Calculated properties

Task: estimate the DFT-r2SCAN result for the (110) surface of NpTe in Fm-3m (6.5 Å film) (remark: doubtful).
Answer: magnetic moment 2.4 μ_B/atom

Task: estimate the r2SCAN+D3(BJ) result for monoclinic Ce6Ge3Br4Cl2 in C2/m.
Answer: magnetic moment 0.4 μ_B/atom